With r²SCAN+rVV10, we obtain for TiGe2O6 (P4_2/mnm) an electron density-of-states effective mass of 1.20 m_e, a density of states effective mass of holes m_dh of 1.58 m_e, a minimum energy separation to the next conduction band for states near the CBM of 1.06 eV, a m*_e along the lightest axis of 0.57 m_e, a heaviest principal electron mass of 1.85 m_e and a splitting between the spin-up and spin-down conduction band minima of 0.00 eV.
With r²SCAN, we obtain for Ba3O2(O2) (P6_3/mmc) an energy above the convex hull of competing phases of 81 meV per atom.
Calculations on Mg12SbTe10I (P-4m2) with r²SCAN+rVV10 yield a volume per atom of 33.4 Å³/atom.
Calculations on K4Mo2O7(O2) (P1) with HSE06 yield a volume per atom of 17.9 Å³/atom.
With r²SCAN, we obtain for NaNb9C6S6 (P31m) a magnetic moment of 0.00 μ_B/atom.
Calculations on Hf4Ag2AlN2 (P6_3/mmc) with r²SCAN yield a computed band gap of 0.00 eV.
Calculations on CsAsO3 (Pbcm) with r²SCAN+rVV10 yield a bulk modulus B_0 of 31 GPa.
Calculations on Cs3Ta2As4O12Cl (P21/c) with r²SCAN yield a volume per atom of 20.3 Å³/atom.